First-principles data

| Crystal | Symmetry | Case | Method | Remark | ΔE_rxn per atom removed (overall reaction) [eV] |
|---|---|---|---|---|---|
| ZrO₂(s) | P21/c | etch reaction ZrO2(s) + 4 iPrOH(g) → Zr(OiPr)4(g) + 2 H2O(g) | r²SCAN+rVV10 | the last uptake includes an O atom's return to its site | 1.69 |